DFT results

r²SCAN run on ordered Mg0.75Hg0.25O (space group Pmn21, no. 31) finished: stiffness coefficient c11 = 170 GPa, stiffness coefficient c12 = 95.5 GPa, stiffness coefficient c13 = 88.0 GPa, stiffness coefficient c22 = 168 GPa, stiffness coefficient c23 = 87.4 GPa, stiffness coefficient c33 = 177 GPa